{"compound": "h-BN", "system": "Al(B)–Al(B), at the measured lattice, charge +1, spin 1/2, about C2 symmetry, nucleus: B with 3 N at 1.43 to 1.47 Å, 3.89 Å from the atom with the most spin, mean of 2 alike", "method": "HSE", "remark": "in a test radical the isotropic part was over 25% off the all-electron value", "¹¹B isotropic HFCC [MHz]": 2.08, "A_dip(¹¹B) (A∥ = A_iso + 2A_dip) [MHz]": 1.42}